Computed values

r2SCAN predicts that LaAu4Sb in F-43m has a minimum Au–Au interatomic distance of 2.84 Å, a NN Au–Sb separation of 3.34 Å and a NN La–Au separation of 3.34 Å. r2SCAN predicts that CaMo6Se4S4 in P1 has a NN Mo–S separation of 2.38 Å, a NN Mo–Se separation of 2.55 Å and a NN Ca–S separation of 2.77 Å. r2SCAN gives K3CePu2O9 in Cm a NN Pu–O separation of 1.94 Å, a NN Ce–O separation of 2.13 Å and a NN K–O separation of 2.88 Å. r2SCAN+rVV10 gives LiTl2CuSe2 in Ibam a NN Cu–Se separation of 2.51 Å, a NN Li–Se separation of 2.54 Å and a NN Tl–Se separation of 3.16 Å. r2SCAN gives Y8IrPd2 in C2/m a NN Y–Pd separation of 2.78 Å and a NN Y–Ir separation of 2.92 Å. r2SCAN+rVV10 gives BaBiSe3 in P2_12_12_1 a minimum Se–Se interatomic distance of 2.50 Å, a NN Bi–Se separation of 2.70 Å and a NN Ba–Se separation of 3.19 Å. r2SCAN gives ZrPd4Sn in Cmmm a NN Pd–Sn separation of 2.79 Å and a NN Zr–Pd separation of 2.79 Å. r2SCAN gives KBaSbO4 in I4mm a NN Sb–O separation of 1.92 Å, a NN Ba–O separation of 2.61 Å and a NN K–O separation of 2.74 Å. r2SCAN gives Cr4Al13Ge4 in F-43m a NN Al–Ge separation of 2.39 Å, a NN Cr–Ge separation of 2.44 Å and a NN Cr–Al separation of 2.45 Å. r2SCAN predicts that YInSn2 in P4/mmm has a NN In–Sn separation of 3.28 Å and a NN Y–Sn separation of 3.28 Å. r2SCAN+rVV10 predicts that Rb4AuBr7 in C2/m has a NN Au–Br separation of 2.44 Å, a minimum Br–Br interatomic distance of 2.77 Å and a NN Rb–Br separation of 3.29 Å. r2SCAN+U+rVV10 gives MnSiF6·6H2O in P-3 a NN H–O separation of 0.97 Å, a NN Si–F separation of 1.69 Å and a NN Mn–O separation of 2.16 Å. r2SCAN predicts that La6Zn3Al in P2_1/m has a NN La–Zn separation of 3.10 Å, a minimum La–La interatomic distance of 3.11 Å and a NN La–Al separation of 3.15 Å. r2SCAN gives Rh2FeSi in P4/mmm a NN Rh–Si separation of 2.46 Å and a NN Rh–Fe separation of 2.70 Å. r2SCAN gives Zr4BN in Imma a NN Zr–N separation of 2.28 Å and a NN Zr–B separation of 2.33 Å. r2SCAN predicts that InNb(PO4)2 in C2/m has a NN P–O separation of 1.48 Å, a NN Nb–O separation of 1.94 Å and a NN In–O separation of 2.87 Å.